Computed values

Within HSE06 ΔSCF on r2SCAN+rVV10 geometries, a surface Al atom (bonded to 4 O; 3.0 Å below the adsorbate-free surface's top heavy atom) beside reacted Zr(NEtMe)4 (turned into C12H33N4Zr (with H from the slab, on O)) on a-Al2O3 with OH coverage of 7.2 nm⁻² (at a coverage of 0.45/nm²) (remark: its lab check passed, but had no case like this; one small patch, and a learned potential made the glass; the surface is metastable, as it has a lower form; other products may be lower) is found to have an Al 2p3/2 relative binding energy (substrate line set to zero) of 0.10 eV.

Ag migration by the vacancy mechanism in VN (P-6m2) (on N's site, paired with a vacancy of N) was studied in PBEsol on r2SCAN geometries (remark: not checked against measurements; the host rearranges differently round the pair and the lone vacancy), where its impurity–vacancy binding energy (positive if attractive) equals 0.97 eV.

the reaction 2 Ru(Me-amd)2(CO)2(g) + 3 SiH3N(CH3)2(g) → Ru2Si3(s) + 4 CH3NCCH2(g) + 3 CH3NCH2(g) + 4 HCN(g) + 4 CO(g) + 12 H2(g) (Me-amd: N,N'-dimethylacetamidinate) was studied in RPBE//rev-vdW-DF2 (remark: this method missed its lab check, putting depositions too far uphill), where its reaction energy (electronic) equals 15.25 eV, its ΔrG at 200 °C, pi = 1 bar for every gas equals -2.16 eV, its ΔrG at 300 °C, pi = 1 bar for every gas equals -5.18 eV and its ΔrG at 400 °C, pi = 1 bar for every gas equals -8.23 eV.

the uptake of one H2O molecule by [Ba(C6H4O2)(H2O)6](aq) yielding [Ba(C6H4O2)(OH)(H2O)6]⁻(aq) plus H⁺(aq) (ligand, in any protonation state: catecholate) was studied in ωB97M-V/SMD//B3LYP-D4 with 12 explicit outer waters (remark: this method missed its lab check; the method's mean absolute error on like measurements is 1.6 log units), where its pKa value at 25 °C equals 14.8 and its standard free energy of reaction (ΔG°_r, 25 °C) equals 84.5 kJ/mol.

A C atom (in C9H24N3Zr; bonded to 3 H and C; one of 3 alike) of the adsorbed product of the step O-H* + Zr(NEtMe)4 → O-Zr(NEtMe)3* + HNEtMe on hydroxylated monoclinic ZrO2(001), with 7.5 bridging OH per nm² (coverage 0.93 per nm²) was studied in HSE06 ΔSCF on r2SCAN+rVV10 geometries (remark: not checked against measurements; the product may have lower forms), where its C 1s CLS referenced to C bonded to 3 H and C in the free Zr(NEtMe)4 molecule equals -0.44 eV.

Within RPBE//rev-vdW-DF2, the reaction Si3H8* → SiH3SiHSiH3* + H* on Ni/Si-terminated NiSi(111) precovered with 8.6 CO per nm² (1.16 nm² cell) (remark: not checked against measurements; the surface itself rearranges; the layer rearranges into a higher form than its reference, and a lower one may exist) is found to have a ΔE_rxn (species adsorbed separately) of 0.77 eV.

Within r2SCAN molecular dynamics, a recoiling Mo atom in MoS2 (2H polytype, bonded to 6 S, 150-atom cell at 0 K, at r2SCAN+rVV10's lattice, kicked about 3° off [0001], 48° from pointing at a bonded neighbour, on a line that passes 0.2 Å from the S atom 4.7 Å ahead, one trajectory after a recoil of 15.7 eV) is found to have a PE at 7.09 fs, referenced to the perfect lattice of 1.96 eV, a PE at 9.24 fs, referenced to the perfect lattice of 3.06 eV, a PE at 13.87 fs, referenced to the perfect lattice of 5.26 eV, a PE at 22.34 fs, referenced to the perfect lattice of 6.62 eV, a PE at 32.88 fs, referenced to the perfect lattice of 7.82 eV and a PE at 44.96 fs, referenced to the perfect lattice of 10.76 eV.

Within PBE0-D3(BJ)//ωB97X-D3(BJ), GeH4 + HBr → GeH3Br + H2 (gas-phase protonolysis) (remark: the same calculation in ωB97M-V missed its lab check on activation energies) is found to have an enthalpic barrier at 298 K from infinitely separated reactants along the singlet reaction path of 144.7 kJ/mol.

An ordered monolayer of the alcohol C4H10O (R-OH → RO* + H*, R = butyl, H* on a surface anion) on uncoated rutile-phase TiO2(110) (Γ = 2.61 molecules nm⁻², 1/cell) was studied in BEEF-vdW on rev-vdW-DF2 geometries (remark: this kind of calculation missed its lab check; sensitive to the slab's thickness; such changes were mostly too negative), where its work function shift ΔΦ on coating (vacuum-level step, excluding band bending) equals -1.35 eV.

the splitting of surface-bound N2H4 into surface-bound NH2NH and H on the molybdenum (110) surface already carrying 2.3 ethylcyclopentadienyl ligands per square nanometer (lateral cell area: 1.75 nm²) was studied in harmonic transition-state theory on RPBE//rev-vdW-DF2, where its log10 of the forward rate constant in s⁻¹ at 200 °C equals 5.4, its log10 of the forward rate constant in s⁻¹ at 300 °C equals 6.7, its log10 of the forward rate constant in s⁻¹ at 400 °C equals 7.7 and its log10 of the reverse rate constant in s⁻¹ at 300 °C, per site at unit coverages equals 0.8.

vacancy-compensated Mg-doped Pca2₁ Hf0.5Zr0.5O2, Mg on 6.25% of cation sites and vacancies on 3.12% of O sites (polar-phase (111) in-plane lattice, ε∥ = -2%, this phase in its lowest-energy epitaxial orientation, single quasirandom Hf15Zr15Mg2O62 supercell) was studied in r2SCAN+rVV10 (remark: not checked against measurements), where its shortest pseudocubic lattice parameter equals 5.020 Å, its bpc (apc ≤ bpc ≤ cpc) equals 5.038 Å and its long-axis lattice parameter of the pseudocubic cell equals 5.188 Å.

S_N–V_Al in aluminum nitride (+1 charge state, S = 3/2, symmetry close to Cs) was studied in r2SCAN on HSE06 geometries (remark: the ground state is unsure), where its total spin-up minus spin-down population of the Al atoms equals 0.05 electrons, its total spin-up minus spin-down population of the N atoms equals 2.78 electrons and its total spin-up minus spin-down population of the S atoms equals 0.17 electrons.

The removal of one surface atom as Au(g) on initially clean Au(100) after adsorption of 17.8 H atoms per nm² (A = 1.34 nm² per surface cell) was studied in r2SCAN+rVV10 (remark: not checked against measurements; a rebuilt layer, which a real surface needn't reach; an upper bound), where its energy cost of removal at the easiest site found, with any ligands abstracted from the surface equals 4.03 eV.

C on O's site next to Si on Hf's site in monoclinic HfO2 (P21/c) (on the O site with 4 Hf neighbours at a mean 2.20 Å, net spin 1 μB at charge +1 and 0 μB at charge 0) was studied in HSE06 (remark: it has rearranged away from the named sites; one charge is never the lowest (negative U)), where its offset ΔQ of the potential energy curve minima for charge states +1 and 0 equals 2.79 amu^½ Å and its peak atomic displacement for the +1/0 charge-state pair equals 0.15 Å.

Within rev-vdW-DF2, the band of the Mo-Cl stretch of Cl bonded to Mo (one mode per cell) at the reacting site after the step MoO2Cl2 → MoO2Cl* + Cl* on pristine W(110) slab (A_cell = 1.1 nm²) (remark: such values missed their lab check in r2SCAN+rVV10; the product may have lower forms) is found to have a wave number (harmonic) of 368 cm^-1.

Ni/Rh(100) (single adatom) was studied in transition-state theory on RPBE with r2SCAN+rVV10's prefactor (remark: the same calculation in r2SCAN+rVV10 missed its lab check on barriers), where its hopping rate per path in the easiest direction at 25 °C equals 3.4 s⁻¹, its hopping rate per path in the easiest direction at 100 °C equals 900 s⁻¹, its hopping rate per path in the easiest direction at 250 °C equals 520000 s⁻¹ and its hopping rate per path in the easiest direction at 400 °C equals 1.8e+07 s⁻¹.

Within rev-vdW-DF2, the band of the bend of NH bonded to two Si (the lower in wavenumber of 2 such; one mode per cell) at the reacting site before the step N-HfCl(NH2)2* + NH3 → N-Hf(NH2)3* + HCl (earlier: HfCl4 binds at N-H and loses Cl as HCl, then NH3 replaces the grafted group's Cl with NH2, releasing HCl (twice)) on β-Si3N4(0001) functionalized with NH2 at 6.0/nm² and NH at 6.0/nm² (A_cell = 1.5 nm²) (remark: such values missed their lab check in r2SCAN+rVV10; less sure, as it couples to atoms that were held) is found to have a wave number (harmonic) of 704 cm^-1.

An ordered monolayer of the phosphonic acid C12H27O3P (R-PO(OH)2 → RPO3H* + ½ H2, R = dodecyl) on pristine (10-10) facet of Ru (Γ = 3.49 molecules nm⁻², 2/cell) was studied in r2SCAN+rVV10 on rev-vdW-DF2 geometries (remark: this kind of calculation missed its lab check; such changes were mostly too negative), where its ΔΦ equals -1.21 eV.

the gas-phase reaction HfCl4 + SiH3OSiOSiH3 → Hf(SiCl(OSiH3)2)Cl3 (second reactant: a molecular model of a twofold Si, which is a silylene; surface modeled: silica) was studied in r2SCAN-D4//ωB97X-D3(BJ) (remark: not checked against measurements; the new group bends back onto the metal, which a surface may not allow), where its heat of reaction ΔH at 298 K equals -57.6 kJ/mol.

The band of the wag of CH2 bonded to C and Si (mixed with the rock of CH3 bonded to C; one mode per cell) at the reacting site before the step O-H* + O-Si(nPr)Cl2* → (O)2Si(nPr)Cl* + HCl (earlier: Si(nPr)Cl3 binds at O-H and loses Cl as HCl) on a-SiO2 surface at a coverage of 4.1 OH/nm² (A_cell = 1.5 nm²) was studied in rev-vdW-DF2 (remark: not checked against measurements; one small patch, and a learned potential made the glass), where its IR intensity per cell with the field normal to the surface equals 0.8 km/mol.

monoclinic (P21/c) Hf0.5Zr0.5O2 with uncompensated vacancies on 3.12% of the O sites (clamped to the polar phase's (001) plane at -2% biaxial strain, in its own lowest orientation, one quasi-random Hf16Zr16O62 cell) was studied in PBEsol (remark: not checked against measurements), where its average clamped static dielectric constant equals 18.9, its out-of-plane static dielectric constant (constant strain, long axis parallel to the film normal, twofold axis perpendicular to it) equals 16.0, its tr(ε∞)/3 equals 5.68, its lowest eigenvalue of the clamped static dielectric tensor equals 15.8, its intermediate principal low-frequency dielectric constant at constant strain, ionic plus electronic equals 19.5 and its largest principal static εr at constant strain equals 21.3.

Within r²SCAN, palladium interstitial in amorphous Si3N4 (defect charge -1, energetically preferred site of each cell, arithmetic mean over cells) (remark: this method missed its lab check; a learned potential made the glass; the guest binds to a flaw of the glass in some cells; charge or spin leaves the guest in some cells) is found to have a d_min(Pd–X), X = any neighbouring atom of 2.15 Å.

substitutional S on the O site near the interface of amorphous HfO2 on monolayer MoS2 (a-HfO2 side, 1.2 Å from interface 1, site with 3 Hf nearest neighbors) was studied in HSE06+D3(BJ) (remark: one site in one model; a metastable level; includes a wider rearrangement of the stack; not converged with the cell's size; this method missed its lab check; includes rebonding), where its total mass-weighted displacement, +4/+3 equals 25.5 amu^½ Å.

Within HSE06, interstitial C near the interface of SiO2 on 4H-SiC(1-100) (1.1 Å into the amorphous SiO2 from interface 1, bonded to 1 C + 1 O at charge +2, bonded to 1 O at charge -2) (remark: one site in one model; shallow levels aren't counted; includes a wider rearrangement of the stack; its rebonding leaves an atom further out short of a bond) is found to have a stable charge state at the VBM of 4H-SiC of 1 e and a q at EF = E_CBM (4H-SiC) of -1 e.

the reaction TaH3Cp2(g) + 2 SiH3N(CH3)2(g) → TaSi2(s) + 2 CpH(g) + 2 CH3NCH2(g) + 9/2 H2(g) was studied in RPBE//rev-vdW-DF2 (remark: this method missed its lab check, putting depositions too far uphill), where its reaction energy (electronic) equals 1.71 eV, its ΔrG at 200 °C, pi = 1 bar for every gas equals -2.13 eV, its ΔrG at 300 °C, pi = 1 bar for every gas equals -2.84 eV and its ΔrG at 400 °C, pi = 1 bar for every gas equals -3.55 eV.

Within LAK with a full core hole on r2SCAN geometries, an O atom (neighbours Ga at 1.83 Å (which has 4 O), Ga at 1.89 Å (5 O), Ga at 1.93 Å (3 O); 3.0 Å from the defect) at an O vacancy (charge 0; the missing O was bonded to 3 Ga; nearest metals Ga at 1.5 Å, Ga at 1.6 Å, Ga at 2.3 Å, Ga at 3.4 Å and Ga at 3.4 Å) in amorphous Ga-Zn oxide (Ga:Zn = 5:1) (1 eV broadening, energy scale calibrated to ZnO's measured peak) (remark: not checked against measurements; a learned potential made the glass) is found to have an O K-edge σ_abs at peak 1 of 3 of 1.18 Mb, an O K-edge XANES peak height (absolute cross section, 2nd of 3 peaks) of 0.70 Mb and an O K-edge XANES intensity at the top of peak 3 of 3 (as a cross section) of 0.44 Mb.

Within HSE06 on r2SCAN geometries, an O atom (bonded to 2 In, 1 Ga and 1 Zn; 2.75 Å from the defect) at interstitial H (charge -1; as H on metal; nearest metals In at 1.8 Å, Zn at 2.0 Å, Ga at 2.7 Å, In at 2.8 Å and Zn at 2.9 Å) in amorphous In-Ga-Zn oxide (In:Ga:Zn = 3:1:2) (remark: such values missed their lab check; a learned potential made the glass; usually not the lowest form at this charge; includes a lasting rearrangement of the glass; the sign means little, as η is near 1) is found to have a C_Q (e²qQ/h) of ¹⁷O of -2.41 MHz.

Within HSE06, N_O–V_Zn in zinc oxide (total spin moment of 2 μB in the -1 charge state and 1 μB in the -2 charge state) (remark: one charge is never the lowest (negative U)) is found to have an offset ΔQ of the potential energy curve minima for charge states -1 and -2 of 2.55 amu^½ Å and a peak atomic displacement for the -1/-2 charge-state pair of 0.19 Å.

Within G0W0@ωB97X-D3(BJ)//ωB97X-D3(BJ), gaseous Rh(Me-amd)2 (name: bis(N,N'-dimethylacetamidinato)rhodium) (remark: not checked against measurements) is found to have a binding energy of occupied level 1, counted from the highest, with levels of like energy grouped of 6.7 eV, a binding energy of occupied level 2, counted from the highest, with levels of like energy grouped of 6.7 eV, a binding energy of occupied level 3, counted from the highest, with levels of like energy grouped of 6.7 eV, a binding energy of occupied level 4, counted from the highest, with levels of like energy grouped of 7.2 eV, a binding energy of occupied level 5, counted from the highest, with levels of like energy grouped of 7.2 eV and a binding energy of occupied level 6, counted from the highest, with levels of like energy grouped of 7.3 eV.

A vacancy of S in zinc-blende ZnS (F-43m) (charge +2, atom: Zn with 3 S at 2.25 Å, 2.9 Å from the defect) was studied in r²SCAN, where its net Bader charge on Zn in the ground state equals 0.91 e and its Δq_Bader(Zn) relative to the pristine bulk equals -0.03 e.

Within r2SCAN ΔSCF on r2SCAN+rVV10 geometries, an O atom (in C3H8AlO2; bonded to H and Al) of the adsorbed product of the step O-AlMe(OiPr)* + H2O → O-Al(OH)(OiPr)* + CH4 (earlier: AlMe2(OiPr) monomer binds at O-H and loses Me as CH4) on a-Ta2O5 with OH coverage of 4.7 nm⁻² (at a coverage of 0.79/nm²) (remark: not checked against measurements; one small patch, and a learned potential made the glass; the surface is metastable, as it has a lower form; the product may have lower forms) is found to have a shift in O 1s core ionisation energy relative to oxygen attached to 2 H in H2O gas of -4.03 eV, an O 1s BE shift, initial-state part (reference: O bonded to 2 H in gas-phase H2O) of -1.42 eV and a final-state contribution to the O 1s core-level shift relative to O bonded to 2 H in gas-phase H2O of -2.61 eV.

Substitutional S on the C site at the C-core 90° Shockley partial in the basal plane of silicon carbide (P63mc) (4H polytype, Burgers vector 1/3⟨1-100⟩, line along ⟨11-20⟩, glide plane (0001), core structure: glide set, with the single-period reconstruction, one defect per 12.3 Å of line) was studied in r²SCAN (remark: this method missed its lab check in Si; the clean core has a lower form, which was corrected for), where its binding energy to the dislocation (positive = attractive) at a Fermi level 0.51 eV above the VBM equals 1.01 eV and its binding energy to the dislocation (positive = attractive) at a Fermi level 2.07 eV above the VBM equals 3.16 eV.